At the PBE+D3(BJ) level, VPtSe4 [C2/m] shows a formation energy of -0.4 eV/atom.

According to MACE-MPA-0 (machine-learned potential), orthorhombic Ba3ZrTiSnO9 [Amm2] has a formation energy of -3.0 eV/atom.

At the r2SCAN+rVV10 level, rhombohedral CdB2ZrO6 [R-3] (remark: doubtful: it includes the strain energy of another functional's geometry) shows a formation energy of -2.8 eV/atom.

At the MACE-MPA-0 (machine-learned potential) level, tetragonal BaCuNiSb2 [I-4m2] shows a formation energy of -0.5 eV/atom.

At the r2SCAN level, B2 TaRu [Pm-3m] shows a formation energy of -0.3 eV/atom.

According to rev-vdW-DF2, trigonal Si3CSn2 [P3m1] has a formation energy of 0.4 eV/atom.

According to SevenNet-0+D3(BJ) (machine-learned potential), tetragonal LiBiO2 [I41/amd] has a formation energy of -1.5 eV/atom.

According to LDA, orthorhombic TiNiGeV [Pmn21] (remark: doubtful: it includes the strain energy of another functional's geometry) has a formation energy of -0.4 eV/atom.

According to LDA, trigonal GaBSb2 [P3m1] has a formation energy of 0.3 eV/atom.

According to PBE, hexagonal TiN (titanium nitride) [P63/mmc] has a formation energy of -1.7 eV/atom. As measured, TiN (NaCl type, Fm-3m) has a formation enthalpy of -336.6 kJ/mol.

At the PBE+U level, monoclinic KCu2NiF7 [C2/c] shows a formation energy of -2.1 eV/atom.

According to LDA, trigonal CdZnO2 [P3m1] (remark: doubtful: it includes the strain energy of another functional's geometry) has a formation energy of -1.3 eV/atom.

According to PBE, cubic W2Co9Ni12B6 [Fm-3m] has a formation energy of -0.2 eV/atom.

According to WC, Zn3S2Se [P3m1] (P3m1 order with 33% unlike pairs) has a formation energy of -0.7 eV/atom.

At the PBE level, SiZr2TiO8 [C2/m] (remark: doubtful: it includes the strain energy of another functional's geometry) shows a formation energy of -3.0 eV/atom.

According to SevenNet-0 (machine-learned potential), monoclinic Mo6C5 [C2/m] has a formation energy of -0.1 eV/atom.

At the r2SCAN level, trigonal Cd2HgZnTe4 [P3m1] shows a formation energy of -0.4 eV/atom.

At the SevenNet-l3i5 (machine-learned potential) level, monoclinic Na2H2OSe [Pm] shows a formation energy of -0.9 eV/atom.

At the LDA level, monoclinic Pb4SSeTe2 [Pm] shows a formation energy of -0.4 eV/atom.

At the PBE level, SnSi2 [Fm-3m] shows a formation energy of 0.7 eV/atom.

According to PET-OMat-S (machine-learned potential), monoclinic VMnAg5 [Cm] (remark: not the ground state) has a formation energy of 0.2 eV/atom.

At the r2SCAN+D3(BJ) level, rhombohedral Sr2N (strontium subnitride) [R-3m] (remark: doubtful: it includes the strain energy of another functional's geometry) shows a formation energy of -0.8 eV/atom.

According to PBEsol, orthorhombic In2Ga2P3Sb [Cmm2] has a formation energy of -0.2 eV/atom.

At the PBE level, TiWO5 [Amm2] shows a formation energy of -2.4 eV/atom.

At the PBE+U level, rhombohedral NiZrO3 [R-3] shows a formation energy of -2.8 eV/atom.

According to PBEsol, cubic Ba2RuSnO6 [Fm-3m] has a formation energy of -2.1 eV/atom.

According to PBEsol, tetragonal Sc2Ga2AlN5 [I4mm] (remark: doubtful: it includes the strain energy of another functional's geometry) has a formation energy of -1.3 eV/atom.

At the PBEsol level, tetragonal AuLi2AsO4 [P-42m] shows a formation energy of -1.3 eV/atom.

According to r2SCAN, tetragonal Zn4HfSiO8 [I-4] has a formation energy of -2.3 eV/atom.

According to PET-OMat-S (machine-learned potential), rhombohedral Al2Se2Te [R3m] (remark: doubtful: it includes the strain energy of another functional's geometry) has a formation energy of -0.6 eV/atom.

According to MACE-MPA-0 (machine-learned potential), tetragonal KAlHf2O6 [P4/mmm] has a formation energy of -2.6 eV/atom.

At the PBE level, rhombohedral InBNAs [R3m] (remark: doubtful: it includes the strain energy of another functional's geometry) shows a formation energy of -0.1 eV/atom.